DFT results

orthorhombic RuAsN [Pmn2₁]
functional: PBEsol
lowest optical-branch frequency at the BZ center (negative for an imaginary mode): 142.2 1/cm

tetragonal ordered Ge₀.₂₅Si₀.₇₅ [P4̄m2], under biaxial strain of +2% in the (100) plane
functional: GFN1-xTB (tight binding)
lowest optical-branch frequency at the BZ center (negative for an imaginary mode): 106.3 1/cm

tetragonal ZnPbTe₂ [P4̄m2], lattice fixed to that of CdZnTe₂
functional: MACE-MPA-0 (machine-learned potential)
lowest optical-branch frequency at the BZ center (negative for an imaginary mode): -40.35 1/cm

tetragonal SnZnSb₂ [I4̄2d]
functional: optB88-vdW
lowest optical-branch frequency at the BZ center (negative for an imaginary mode): 40.34 1/cm

Fe4Co3Pt [Cmmm]
functional: EAM (force field)
lowest optical-branch frequency at the BZ center (negative for an imaginary mode): 110.2 1/cm

K2Na3F5 [I4/mmm]
functional: r2SCAN
lowest optical-branch frequency at the BZ center (negative for an imaginary mode): 57.35 1/cm
mean electronic dielectric constant ε∞: 1.878
direction-averaged n(0): 1.370
birefringence Δn (ne − no): -0.011

cubic AlGe₂TaO₆ [Fm3̄m]
functional: MACE-MPA-0 (machine-learned potential)
lowest optical-branch frequency at the BZ center (negative for an imaginary mode): -234.4 1/cm

zinc blende GaSb [F4̄3m], +3% axial strain in the [111] direction
functional: PET-OMAD-S (machine-learned potential)
lowest optical-branch frequency at the BZ center (negative for an imaginary mode): 204.5 1/cm